Calculated properties

ωB97M-V//ωB97X-D3(BJ) predicts that the gas-phase dissociation W(CO)4(NMe3) → W(CO)4 + NMe3 (remark: not checked against measurements) has a bond dissociation energy at 0 K of 1.73 eV.
ωB97M-V//ωB97X-D3(BJ) gives the gas-phase dissociation NbF5(OMe2) → NbF4(OMe2) + F (remark: not checked against measurements) a bond dissociation energy at 0 K of 5.34 eV.
B2GP-PLYP-D3(BJ)//ωB97X-D3(BJ) gives the gas-phase dissociation La(NH2)(NEtMe)2 → La(NEtMe)2 + NH2 (remark: not checked against measurements) a bond dissociation energy at 0 K of 4.01 eV.
B2GP-PLYP-D3(BJ)//ωB97X-D3(BJ) gives the gas-phase dissociation AsMe2(OtBu) → AsMe2 + OtBu (remark: not checked against measurements) a bond dissociation energy at 0 K of 3.18 eV.
ωB97M-V//ωB97X-D3(BJ) gives the gas-phase dissociation TaO(OH)(OtBu)2 → TaO(OH)(OtBu) + OtBu (remark: not checked against measurements) a bond dissociation energy at 0 K of 5.18 eV.
CCSD(T)//ωB97X-D3(BJ) predicts that the gas-phase dissociation SiMe2Ph → SiMe2 + Ph (remark: not checked against measurements) has a bond dissociation energy at 0 K of 3.19 eV.
CCSD(T)//ωB97X-D3(BJ) gives the gas-phase dissociation SiF3(OAc) → SiF2(OAc) + F (remark: not checked against measurements) a bond dissociation energy at 0 K of 7.06 eV.
CCSD(T)//ωB97X-D3(BJ) predicts that bond scission in a free Fe(O2CH)2 molecule to form Fe(O2CH) and O2CH (remark: not checked against measurements; a ground state's spin is unsure) has a bond dissociation energy at 0 K of 5.17 eV.
ωB97M-V//ωB97X-D3(BJ) predicts that gas-phase Cl-atom elimination from WOCl4(thf), leaving WOCl3(thf) (thf: tetrahydrofuran) (remark: not checked against measurements) has a bond dissociation energy at 0 K of 2.42 eV.
r2SCAN-D4//ωB97X-D3(BJ) predicts that the gas-phase dissociation TePh2 → TePh + Ph (remark: not checked against measurements) has a bond dissociation energy at 0 K of 2.46 eV.
B2GP-PLYP-D3(BJ)//ωB97X-D3(BJ) gives the gas-phase dissociation PtCp2 → PtCp + Cp (remark: not checked against measurements) a bond dissociation energy at 0 K of 3.72 eV.
ωB97M-V//ωB97X-D3(BJ) predicts that the gas-phase dissociation SePhCl → SeCl + Ph (remark: not checked against measurements) has a bond dissociation energy at 0 K of 3.09 eV.
r2SCAN-D4//ωB97X-D3(BJ) predicts that the gas-phase dissociation GaCp3 → GaCp2 + Cp (remark: not checked against measurements) has a bond dissociation energy at 0 K of 2.40 eV.
CCSD(T)//ωB97X-D3(BJ) predicts that the gas-phase dissociation WOF4(AsH3) → WOF4 + AsH3 (remark: not checked against measurements; some of this molecule's thresholds have a large triples correction) has a bond dissociation energy at 0 K of 0.37 eV.
ωB97M-V//ωB97X-D3(BJ) gives the gas-phase dissociation TeH(NHtBu) → TeH + NHtBu (remark: not checked against measurements) a bond dissociation energy at 0 K of 1.91 eV.
B2GP-PLYP-D3(BJ)//ωB97X-D3(BJ) gives the gas-phase dissociation Mg(NH2)(NHtBu) → Mg(NH2) + NHtBu (remark: not checked against measurements) a bond dissociation energy at 0 K of 3.32 eV.